MnNi2O6 (space group P-31m) was studied in MGGAC, where its maximum spin magnetic moment on a single atom equals 2.840 μB. Within DFT-PBEsol, PrScSi (space group I4/mmm) is found to have a DOS within ~0.2 eV of EF of 3.346 states/eV per atom, a spin polarisation in the vicinity of the Fermi level of 80.85 % and a maximum spin magnetic moment on a single atom of 2.116 μB. ZrNi4Ga (space group F-43m) was studied in DFT (LDA), where its DOS within ~0.2 eV of EF equals 0.838 states/eV per atom. Sc2CoIn (space group P4/mmm) (-1% biaxial strain in the (100) plane) was studied in DFT-HSE06, where its lowest q = 0 optical phonon frequency ν_opt (minus sign if imaginary) equals 124.9 cm^-1.